DFT results

formula & case & functional & remark & result \\
\hline
amorphous HfO2 with 6.7 OH per nm² & reaction O-H* + GaCl3 → O-GaCl2* + HCl at a full inhibitor layer of aniline (bound by aniline + OH* → C6H6N* + H2O; 4.2 per nm²), less one molecule per cell,, 1.19 nm² cell, gas at 10 Pa & transition-state theory on ωB97M-V//r2SCAN+rVV10 & not checked against measurements; one patch of a glass that a learned potential made; with estimated vibrations & log10 of net reaction events per site per second at 150 °C, disregarding competing reactions 4.3; log10 of net reaction events per site per second at 250 °C, disregarding competing reactions 4.2; log10 of net reaction events per site per second at 350 °C, disregarding competing reactions 4.1 \\
bare TiN(100) & bis(N,N'-diisopropylacetamidinato)manganese adsorbed on a full inhibitor layer of aniline (bound by aniline → C6H6N* + ½ H2; 4.5 per nm²), less one molecule per cell,, 1.78 nm² cell, gas at 10 Pa & transition-state theory on r2SCAN+rVV10 & not checked against measurements; with estimated vibrations & log10 of the equilibrium fractional coverage by the intact molecule at 250 °C, ignoring reactions -8.9 \\
non-crystalline SiO2 with 4.1 surface OH groups per square nanometer & reaction O-[C3H9Si]* + Mn(iPr-amd)2 → O-Mn(iPr-amd)* + [C3H9Si]iPr-amd (Mn(iPr-amd)2 = bis(N,N'-diisopropylacetamidinato)manganese) at a full inhibitor layer of (dimethylamino)trimethylsilane (bound by SiMe3(NMe2) + H* → SiC3H9* + C2H7N; 2.8 per nm²), 1.45 nm² supercell & rev-vdW-DF2//r2SCAN+rVV10 & not checked against measurements; one patch of a glass that a learned potential made; the slab has a lower form & reaction energy with the products still adsorbed, referenced to the separated reactants 1.52 eV; reaction energy from the separated reactants to the separated products 0.70 eV \\
clean Ru(0001) surface & reaction NiCp2 → C10H9Ni* + H* (by C-H scission; NiCp2 = bis(cyclopentadienyl)nickel) at a full inhibitor layer of aniline (bound by aniline → C6H6N* + ½ H2; 1.9 per nm²), 1.57 nm² supercell & optB88-vdW//r2SCAN+rVV10 & not checked against measurements & reaction energy with the products still adsorbed, referenced to the separated reactants -1.40 eV \\
clean W(110) surface & reaction [C8H17O3P]H* + HfCl4 → [C8H17O3P]HfCl3* + HCl at a full inhibitor layer of octylphosphonic acid (bound by OctPO3H2 → PC8H18O3* + ½ H2; 5.4 per nm²), less one molecule per cell,, 1.48 nm² supercell & rev-vdW-DF2//r2SCAN+rVV10 & not checked against measurements; the reference layer relaxed to a lower form; the top may be a constrained point on the way into the layer & transition-state energy relative to the separated reactants 2.92 eV \\
clean Cu(111) surface & reaction Ru(EtCp)2 → C14H17Ru* + H* (by C-H scission; Ru(EtCp)2 = bis(ethylcyclopentadienyl)ruthenium) at a full inhibitor layer of (dimethylamino)dimethyl(octyl)silane (bound by SiMe2(nOct)(NMe2) → SiC12H28N* + ½ H2; 1.3 per nm²), less one molecule per cell,, 1.48 nm² periodic slab, gas held at 10 Pa & transition-state theory on rev-vdW-DF2//r2SCAN+rVV10 & not checked against measurements; with estimated vibrations & Ea(from adsorbed state, 250 °C) in the Arrhenius rate law 1.41 eV; log10 k_fwd (k_fwd in s⁻¹, adsorbed reactant) at 250 °C 0.3; lg(k_rev/s⁻¹), T = 250 °C 3.2; log10 of the reaction probability per impingement at T = 250 °C -7.5 \\